{"compound": "LaNiI (lanthanum nickel iodide)", "space_group": "P-3m1, no. 164", "method": "r2SCAN+rVV10", "bulk modulus [GPa]": 32}
{"compound": "intermetallic La2Cu3", "space_group": "Cmcm, no. 63", "method": "DFT (r2SCAN)", "bulk modulus [GPa]": 57}